At the r2SCAN+rVV10 level, H2O on the α-cristobalite SiO2(101) facet with 4.9 Si–H bonds per nm² (0.61 intact molecules per nm²) shows a distortion energy of the surface on adsorption of 0.04 eV, an adsorbate contribution to the deformation energy of 0.00 eV, an interaction energy (E_int) of the distorted fragments, adsorbate and surface of -0.32 eV, a nonlocal dispersion component of E_ads of -0.09 eV, a zero-point energy change upon adsorption (ΔZPE) of 0.06 eV and a highest harmonic vibrational frequency of the adsorbate of 3875 cm-1.